{"formula": "Li2ZnGeTe4", "sg": "I-42m", "xc": "DFT (r2SCAN)", "conduction-band effective mass [m0]": 0.25}
{"formula": "Ga1 In3 S1 Se1 Te2", "sg": "Cm", "xc": "MS0", "conduction-band effective mass [m0]": 0.16}